Computed values

r2SCAN+rVV10 gives the band of the antisymmetric N-C stretch of CH2 bonded to C and N (mixed with the skeletal bend at CH2 bonded to two C; 2 modes per cell) at the reacting site after the step O-H* + SiMe3(NC4H8) → O-SiMe2(NC4H8)* + CH4 on amorphous SiO2 with 4.1 OH/nm² (1.5 nm² per periodic cell) (remark: such values missed their lab check in r2SCAN+rVV10; one small patch, and a learned potential made the glass; the product may have lower forms) a harmonic wavenumber of the band's lowest mode of 1052 cm-1 and a harmonic wavenumber of the band's highest mode of 1062 cm-1.
HSE06 ΔSCF on r2SCAN geometries gives the Mg(Hf)–Mg(Hf) complex in monoclinic hafnium oxide (charge -2, atom: O with 1 O at 1.49 Å, 1 Mg at 2.04 Å and 1 Hf at 2.20 Å, 2.0 Å from the defect) (remark: such values missed their lab check) a core-level O 1s binding-energy shift (relative to the same site in the perfect crystal) of 1.90 eV and a core-level O 1s binding-energy shift (relative to the mean over O's sites in the perfect crystal) of 1.64 eV.